DFT results

Task: estimate the a learned potential, on slabs that it relaxed and DFT didn't result for WSr₂O₅ (Pnma).
Answer: ⟨γ⟩_Wulff (MLIP-relaxed slabs, not DFT-relaxed) 0.87 J/m^2, Wulff area fraction of the main facet family from slabs relaxed with a machine-learning potential but not with DFT 38 %, flatness of the equilibrium crystal shape from slabs relaxed with a machine-learning potential rather than DFT 1.08, equilibrium morphology elongation (slabs optimised with an ML potential, not with DFT) 1.33 and equilibrium morphology sphericity (slabs optimised by ML potential, not by DFT) 0.923